Simulation summary

thermal ALD of Ti5Si3 on Si/Ti-terminated Ti5Si3(0001) using TiCl4 and then SiH3Cl, doses: 10 Pa for 2 s then 100 Pa for 10 s, with 5 s purges by a mean-field microkinetic model on RPBE//rev-vdW-DF2 (worse than guessing on published processes) (remark: this model missed its lab check; some by-products' volatility is assumed; self-limited growth, off the film's composition) → net Si growth per cycle (200 °C) 0.59 atoms/nm², net Ti growth per cycle (200 °C) 0.30 atoms/nm²
thermal (non-plasma) ALD process for TiSi2 on Si-terminated C49-TiSi2(021), in the axis setting a < c < b, with sequential Ti(CH3CH(CH3)O)4 and SiH2I2 exposures, doses: 10 Pa for 2 s then 100 Pa for 10 s, with 5 s purges by a mean-field microkinetic model on rev-vdW-DF2 (worse than guessing on published processes) (remark: this model missed its lab check; growth from the precursor alone may be false; the model has no sink for the precursor's carbon, so any that stays limits growth; some by-products' volatility is assumed; no growth of TiSi2, with solid SiC favoured; that may be false, as this functional puts deposition too far uphill) → net Si growth per cycle (300 °C) 0.00 atoms/nm², net Ti growth per cycle (300 °C) 0.00 atoms/nm²